DFT results

Formula	Case	Theory	Remark	Result
zero-bias MIM junction of FE HfO2(111) (Pca2_1) with Ru(0001) on both sides	6 cation planes thick, hcp Ru strained to fit the film, abrupt single-domain model, polarization counted from cubic fluorite, with 1/2 O removed for each outermost cation at its top interface, polarized toward the top interface, planes counted from the interface that the polarization points away from	r2SCAN+rVV10	not checked against measurements	cation–anion polar displacement along the film normal in cation plane 1 0.13 Å; cation–anion polar displacement along the film normal in cation plane 2 0.16 Å; cation–anion polar displacement along the film normal in cation plane 3 0.16 Å; cation–anion polar displacement along the film normal in cation plane 4 0.16 Å; cation–anion polar displacement along the film normal in cation plane 5 0.16 Å
a shorted capacitor of tetragonal (P4mm) PbTiO3 (001) between Ru(0001) electrodes	11 cation planes thick, ending in TiO2, hcp Ru strained to fit the film, abrupt single-domain model, planes counted from the interface that the polarization points away from	r2SCAN+rVV10	not checked against measurements	cation–anion polar displacement along the film normal in cation plane 1 0.48 Å; cation–anion polar displacement along the film normal in cation plane 2 0.47 Å; cation–anion polar displacement along the film normal in cation plane 3 0.33 Å; cation–anion polar displacement along the film normal in cation plane 4 0.45 Å; cation–anion polar displacement along the film normal in cation plane 5 0.33 Å; cation–anion polar displacement along the film normal in cation plane 6 0.45 Å
short-circuited Ir(001)/PbZr0.5Ti0.5O3(001)/Ir(001) capacitor with a tetragonal P4mm film	16 cation planes thick, ending in (Zr,Ti)O2 below and PbO above, ordered alloy, fcc Ir strained to fit the film, abrupt single-domain model, polarized away from the top interface, planes counted from the interface that the polarization points away from	r2SCAN+rVV10	not checked against measurements	cation–anion polar displacement along the film normal in cation plane 1 0.53 Å; cation–anion polar displacement along the film normal in cation plane 2 0.29 Å; cation–anion polar displacement along the film normal in cation plane 3 0.41 Å; cation–anion polar displacement along the film normal in cation plane 4 0.31 Å; cation–anion polar displacement along the film normal in cation plane 5 0.41 Å; cation–anion polar displacement along the film normal in cation plane 6 0.31 Å
a shorted capacitor of wurtzite Ga0.67Sc0.33N (0001) between C-ended TaC(111) electrodes	8 cation planes thick, ordered alloy with zigzag chains of the rarer cation, rock-salt TaC strained to fit the film, abrupt single-domain model, planes counted from the interface that the polarization points away from	r2SCAN+rVV10	not checked against measurements	cation–anion polar displacement along the film normal in cation plane 1 0.47 Å; cation–anion polar displacement along the film normal in cation plane 2 0.59 Å; cation–anion polar displacement along the film normal in cation plane 3 0.59 Å; cation–anion polar displacement along the film normal in cation plane 4 0.59 Å; cation–anion polar displacement along the film normal in cation plane 5 0.59 Å; cation–anion polar displacement along the film normal in cation plane 6 0.59 Å
a shorted capacitor of wurtzite AlN (0001) between W(110) electrodes	8 cation planes thick, bcc W strained to fit the film, abrupt single-domain model, polarized from bottom to top, with one N vacancy in the layer of cation plane 2 from the bottom, one per 42 Å², neutral cell, planes counted from the interface that the polarization points away from	r2SCAN+rVV10	not checked against measurements	cation–anion polar displacement along the film normal in cation plane 1 0.45 Å; cation–anion polar displacement along the film normal in cation plane 3 0.60 Å; cation–anion polar displacement along the film normal in cation plane 4 0.61 Å; cation–anion polar displacement along the film normal in cation plane 5 0.60 Å; cation–anion polar displacement along the film normal in cation plane 6 0.60 Å; cation–anion polar displacement along the film normal in cation plane 7 0.61 Å
a shorted capacitor of tetragonal (P4mm) PbTiO3 (001) on SrO-ended SrRuO3(001) and under Al(001)	17 cation planes thick, ending in TiO2, cubic perovskite SrRuO3 and fcc Al strained to fit the film, abrupt single-domain model, polarized away from the top interface, planes counted from the interface that the polarization points away from	r2SCAN+rVV10	not checked against measurements; an electrode reconstructed	cation–anion polar displacement along the film normal in cation plane 1 0.45 Å; cation–anion polar displacement along the film normal in cation plane 2 0.53 Å; cation–anion polar displacement along the film normal in cation plane 3 0.37 Å; cation–anion polar displacement along the film normal in cation plane 4 0.50 Å; cation–anion polar displacement along the film normal in cation plane 5 0.35 Å; cation–anion polar displacement along the film normal in cation plane 6 0.48 Å
zero-bias MIM junction of FE Hf0.5Zr0.5O2(111) (Pca2_1) with Ru(0001) on both sides	6 cation planes thick, ordered alloy, hcp Ru strained to fit the film, abrupt single-domain model, polarization counted from cubic fluorite, with Zn in place of all the outermost cations and 1 O removed for each outermost cation at its top interface, polarized toward the top interface, planes counted from the interface that the polarization points away from	r2SCAN+rVV10	not checked against measurements	cation–anion polar displacement along the film normal in cation plane 1 0.19 Å; cation–anion polar displacement along the film normal in cation plane 2 0.21 Å; cation–anion polar displacement along the film normal in cation plane 3 0.21 Å; cation–anion polar displacement along the film normal in cation plane 4 0.21 Å; cation–anion polar displacement along the film normal in cation plane 5 0.20 Å